Calculated properties

Q: What does r2SCAN on HSE06 geometries give for K incorporated on the Al sublattice (K(Al)) in wurtzite aluminum nitride (P63mc) (charge +1, spin 3/2, about C3v symmetry, nucleus: K with 5 N at 2.33 to 2.92 Å, part of the defect, 2.33 Å from the atom with the most spin) (remark: a state with opposed spins is lower; the ground state is unsure)?
A: The C_Q(³⁹K) is -5.24 MHz and the Voronoi spin population of the atom is 0.131 electrons.